Sr3YZn4 (#123); PET-MAD-S 1.6 (machine-learned potential); volume 27.2 Å³/atom
CsCuSe (#63), (1 0 0) facet, t_film = 10.9 Å; hybrid DFT (HSE06); surface energy 0.23 J/m2
CaFe2SiP (#107), neutral antisite Si on the Fe sublattice (Si_Fe), supercell of 25 atoms; PBEsol+DMFT; largest lasting moment of a d shell in the paramagnet 0.362 μB; largest instantaneous moment of a d shell 1.702 μB
MgGeSbAs (#24); DFT (PBEsol); energy of mixing from MgGeAs2 and MgGeSb2 in the I-42d structure 18.94 meV/atom
BaMg6Ag4 (#187); DFT (LDA) (remark: doubtful: it includes the strain energy of another functional's geometry); formation energy -0.21 eV/atom
ScZr4In (#12); BEEF-vdW; density of states within about 0.4 eV of the Fermi level 1.183 states/eV per atom
Zr3GeO8 (#121); r2SCAN50; computed widest gap near the Fermi level 9.266 eV; computed gap between filled and empty levels 9.266 eV
LiLa2FeO6 (#148), Lu-on-La substitution (Lu_La), 25% Lu substitution; LDA+U (remark: not the ground state); net spin moment of the cell 6 μB; largest spin moment on one atom 2.752 μB
Co3In2O8 (#12), (1 1 0) facet, t_film = 14.8 Å; r2SCAN+rVV10; density of states within about 0.2 eV of the Fermi level 0.305 states/eV per atom; spin polarisation near the Fermi level -93.03 %; largest spin moment on one atom 1.881 μB
Pb2Bi2AsPO10 (#1); hybrid DFT (HSE06); electron effective mass 0.66 m_e
Sc2Zn2O5 (#160), Pb-on-Sc substitution (Pb_Sc) (5-fold site), 1 in every 8 substituted; DFT (r2SCAN); lattice constant a 3.382 Å; lattice constant c 34.12 Å; mean distance from the doped site to its 5 nearest neighbours 2.187 Å; change in volume per atom 2.625 %
SiGe3O8 (#81); DFT (PBEsol); onset of strong absorption (10 per μm) 5.006 eV; reflectance at 589 nm 6.656 %; refractive index at 589 nm 1.695; extinction coefficient at 589 nm 0.000; refractive index at 193 nm 1.795; extinction coefficient at 193 nm 0.505